When monoclinic SrSb3 (C2/m) is calculated with r²SCAN, the magnetic moment is 0.0 μB/atom.

When YSc6Se8 (Fm-3m) is calculated with GGA-PBEsol, the magnetic moment is 0.0 μB/atom.

We ran r2SCAN+rVV10 on tetragonal lead(II) oxide and found that its magnetic moment is 0.0 μB/atom.

When L12 FeNi3 is calculated with r²SCAN, the magnetic moment is 1.3 μB/atom. Experimentally, it has a saturation moment per atom of 1.2 μB (Cu3Au type, 0 K, ordered state).

We ran r²SCAN on Hf4BN3 (Pm-3m) and found that its magnetic moment is 0.0 μB/atom.

We ran r²SCAN on rhombohedral Li4CdGa2 (R-3m) and found that its magnetic moment is 0.0 μB/atom.

When orthorhombic BeAl2Se4 (Pnma) is calculated with r2SCAN+rVV10, the magnetic moment is 0.0 μB/atom.

We ran r²SCAN on tetragonal TaW2GeSi5 (P4/nmm) and found that its magnetic moment is 0.0 μB/atom.

When monoclinic Na6SrBi2Mg2HgO12 (P2) is calculated with r²SCAN, the magnetic moment is 0.0 μB/atom.

We ran r2SCAN+rVV10 on rhombohedral FrPbF3 (R3m) and found that its magnetic moment is 0.0 μB/atom.

When triclinic MgZn4Be3Te8 (P1) is calculated with r²SCAN, the magnetic moment is 0.0 μB/atom.

We ran B3LYP on monoclinic Ti3SnO8 (Pm) and found that its magnetic moment is 0.0 μB/atom.